DFT results

* Sn2AsTe (space group R-3m): SevenNet-0 (machine-learned potential) volume 28 Å³ per atom
* Mo3PtGeSi3 (space group P4mm, No. 99): PET-MAD-S 1.6 (machine-learned potential) bulk modulus 202 GPa
* Ag3In2 (space group P-3m1, No. 164): r2SCAN volume 21 Å³ per atom
* Nb2FeMn (space group Fm-3m): PBEsol (remark: without LO-TO splitting) top optical phonon 239 cm⁻¹
* Ti3S4Se2 (space group P3m1, No. 156): LDA (remark: doubtful: it includes the strain energy of another functional's geometry) energy of formation -1.4 eV per atom
* Cs2PdH6 (space group Fm-3m): r²SCAN+D3(BJ)-ATM hole mass (harmonic mean over directions) 1.984 m_e
* NbRh2Zn (space group P4/mmm), on the lattice of MoRh2Zn: LDA (VWN) density of states within about 0.2 eV of the Fermi level 0.705 states/eV per atom, mean Fermi velocity 5.581 10⁵ m/s
* LaIrZn (space group P-6m2, No. 187), +0.8% uniaxial deformation along [1-100]: LDA volume 21 Å³ per atom